formula & symmetry & theory & remark & magnetic moment per atom [μ_B/atom] \\
\hline
alpha-bismuth triborate & C2 & r²SCAN & - & 0.00 \\
orthorhombic praseodymium trihydride (PrH₃) & Pnnm & r²SCAN & 4f moments left out & 0.00 \\
Li4O & P-3m1 & r²SCAN & - & 0.00 \\
orthorhombic BaBiSnF₇ & P2₁2₁2₁ & r²SCAN+rVV10 & - & 0.00 \\